Calculated properties

| crystal | space group | case | functional | remark | result |
|---|---|---|---|---|---|
| Cr2O | P-3m1 | - | hybrid DFT (HSE06) | not the ground state; doubtful | near-Fermi-level density of states (DOS, window half-width ≈ 0.2 eV) 0.464 states/eV per atom; avg. Fermi velocity v_F 5.765 10⁵ m/s |
| D1a WNi4 | - | uniaxial strain ε = -1.2% along [110] | r2SCAN+SOC | - | near-Fermi-level density of states (DOS, window half-width ≈ 0.2 eV) 0.874 states/eV per atom |